amorphous oxide of In and Ga in the atomic ratio 1:5, O atom (bonded to 1 In and 2 Ga at 1.91 to 2.06 Å), non-defective cell, melt-quench realization 5; LAK on r2SCAN geometries (remark: such values missed their lab check; a learned potential made the glass); ¹⁷O quadrupole coupling constant (C_Q) 4.58 MHz
amorphous oxide of In and Ga in the atomic ratio 3:1, O atom (bonded to 2 In and 1 Ga at 1.81 to 2.13 Å), non-defective cell, melt-quench realization 5; r2SCAN with semicore states (remark: such values missed their lab check; a learned potential made the glass); ¹⁷O quadrupole coupling constant (C_Q) 5.16 MHz
amorphous oxide of Ga and Zn in the atomic ratio 1:1, O atom (bonded to 1 Ga and 3 Zn; 2.60 Å from the defect) at an O vacancy (charge 0; the missing O was bonded to 1 Ga and 3 Zn; nearest metals Zn at 1.4 Å, Zn at 1.8 Å, Zn at 2.1 Å, Ga at 2.2 Å and Ga at 3.5 Å); LAK on r2SCAN geometries (remark: such values missed their lab check; a learned potential made the glass; the sign means little, as η is near 1); ¹⁷O quadrupole coupling constant (C_Q) -2.48 MHz
amorphous oxide of In and Ga in the atomic ratio 1:2, O atom (bonded to 3 Ga; 3.61 Å from the defect) at interstitial H (charge -1; as a hydroxyl; nearest metals Ga at 2.3 Å, Ga at 2.5 Å, Ga at 2.5 Å, Ga at 2.6 Å and In at 3.0 Å); LAK on r2SCAN geometries (remark: such values missed their lab check; a learned potential made the glass; metals trap two of the electrons, and in HSE06 such forms are almost never as stable as charge +1; includes a lasting rearrangement of the glass); ¹⁷O quadrupole coupling constant (C_Q) 4.41 MHz